Computed values

1. C₁₄H₈Cl₄N₂OS [P1̄]: r²SCAN band gap Eg neglecting spin-orbit coupling (r2SCAN) 3.01 eV
2. C₁₄H₂₀FNOS [P2₁]: r²SCAN band gap Eg neglecting spin-orbit coupling (r2SCAN) 3.81 eV
3. Cl₅CuMgRb₂ [Cmc2₁]: r²SCAN band gap Eg neglecting spin-orbit coupling (r2SCAN) 2.59 eV
4. CsAg2PSe4 [I222]: r²SCAN band gap Eg neglecting spin-orbit coupling (r2SCAN) 1.04 eV
5. Al₄Mg₂O₁₈Si₅ [P1]: r²SCAN band gap Eg neglecting spin-orbit coupling (r2SCAN) 5.18 eV
6. C₅H₁₀Br₂O₂ [P2₁/c]: r²SCAN band gap Eg neglecting spin-orbit coupling (r2SCAN) 5.19 eV
7. Br₆NaTa [R3̄]: r²SCAN band gap Eg neglecting spin-orbit coupling (r2SCAN) 2.22 eV
8. AlScSe₅Sr₂ [Cmc2₁]: r²SCAN band gap Eg neglecting spin-orbit coupling (r2SCAN) 1.88 eV
9. ScSe₆Y₃ [R3̄]: r²SCAN band gap Eg neglecting spin-orbit coupling (r2SCAN) 2.38 eV
10. BiNpO₆Pb [P4₂nm]: r²SCAN band gap Eg neglecting spin-orbit coupling (r2SCAN) 0.71 eV
11. Mg3TiO2(BO3)2 [Pmc21]: r²SCAN band gap Eg neglecting spin-orbit coupling (r2SCAN) 2.81 eV
12. CaHAsO₄·2H₂O [Cc]: r²SCAN band gap Eg neglecting spin-orbit coupling (r2SCAN) 5.08 eV
13. Br₈PbSn₂Sr [P2/m]: r²SCAN band gap Eg neglecting spin-orbit coupling (r2SCAN) 2.49 eV
14. LiPb2BiTe4 [P2/m]: r²SCAN band gap Eg neglecting spin-orbit coupling (r2SCAN) 0.29 eV
15. Ga₂S₃ [R3̄m]: r²SCAN band gap Eg neglecting spin-orbit coupling (r2SCAN) 0.53 eV; vs measured: Ga2S3 (α): optical gap 3.42 eV (77 K)
16. Mg₂NpO₈Pa [Cmmm]: r²SCAN band gap Eg neglecting spin-orbit coupling (r2SCAN) 0.64 eV